Simulation summary

Si, substitutional silver dopant (AgSi), charge -1, spin 1, about C3v symmetry, nucleus: Si with 4 Si at 2.32 to 2.36 Å, 3.82 Å from the atom with the most spin, mean of 3 alike | HSE06 hybrid DFT (remark: the ground state is unsure) | net spin on the atom (in its Voronoi cell) 0.014 electrons | net s spin on the atom (in its PAW sphere) 0.001 electrons | net p spin on the atom (in its PAW sphere) 0.007 electrons